Computed values

compound; symmetry; system; theory; remark; result
CuGeSc; P-62m, No. 189; (10-10)-oriented surface, 16.7 Å film; GGA-PBEsol; -; average DOS within approximately ±0.2 eV of the Fermi level 0.295 states/eV per atom
triiron aluminide; I4/mmm, No. 139; (100)-oriented surface, 8.0 Å film; HSE; doubtful: the run may have ended in a false, metastable or unconverged electronic or spin state; "average DOS within approximately ±0.2 eV of the Fermi level 0.266 states/eV per atom; spin polarisation near the Fermi level -0.81 %"